DFT results

Task: estimate the PBEsol result for hexagonal CrNbC2 (No. 187).
Answer: density of states within about 0.2 eV of the Fermi energy 0.584 states/eV per atom and Fermi velocity averaged over the Fermi surface 3.010 10⁵ m/s

Task: estimate the r²SCAN result for the (001) facet of tetragonal Li4NH (No. 88) (film thickness 9.8 Å).
Answer: γ_surf 0.90 J/m2

Task: estimate the PBEsol result for the (100) facet of tetragonal BaSrZrTiO6 (No. 82) (film thickness 11.4 Å).
Answer: EA 3.19 eV

Q: What does HSE06@PBE give for a sheet of In2SeS (P3m1) (1 layer)?
A: The calculated band gap is 2.46 eV.

Q: What does LDA give for the (010) facet of monoclinic Sn2PbSi (No. 11) (film thickness 8.9 Å)?
A: The WF is 4.66 eV.

Task: estimate the LDA result for a nanosheet of monoclinic CuGaI4 (No. 12) (number of layers: 1).
Answer: cleavage energy Ecl 0.22 J/m2

Task: estimate the PW91 result for the (100) surface of Pb3S2Se (C2/m) (19.3 Å film) (remark: doubtful: it includes the strain energy of another functional's geometry).
Answer: γ_surf 0.35 J/m2

Q: What does LDA give for the (010) surface of CV2 (Pbcn) (11.4 Å film)?
A: The calculated band gap is 0.00 eV.
Experiment gives bulk VC0.5 (alloy, orthorhombic, Pbcn) a band gap of 0 eV (a metal, no gap).

Q: What does PBEsol give for F substituting for N in TaN (P-3m1) (under -1.5% of biaxial strain in the (0001) plane, 1 in 18)?
A: The energy of substitution is 1.39 eV.

Task: estimate the PBE result for the (111) facet of NaTl-type LiZn (No. 227) (film thickness 7.0 Å).
Answer: calculated band gap 0.00 eV

Q: What does WC give for rhombohedral ScBiO3 (No. 161)?
A: The calculated band gap is 2.90 eV.

Q: What does MACE-MPA-0+D3(BJ) (machine-learned potential) give for the P_Se defect in monoclinic Sb4SeTe5 (No. 10) (on 1 of 4 sublattice sites)?
A: The energy of substitution is 1.31 eV.

Task: estimate the PBE result for tetragonal ZrVC2 (No. 123) (remark: doubtful: it includes the strain energy of another functional's geometry).
Answer: formation enthalpy -0.49 eV per atom

Q: What does PBE give for Hf2N2ClBr (R3m) (remark: doubtful: it includes the strain energy of another functional's geometry)?
A: The formation enthalpy is -1.89 eV per atom.

Q: What does LDA give for rhombohedral Sn3Se5S (No. 146)?
A: The effective mass of electrons is 0.26 m_e.

Task: estimate the PBEsol result for orthorhombic Al2B2P3N (No. 42).
Answer: V/N 13.4 Å³/atom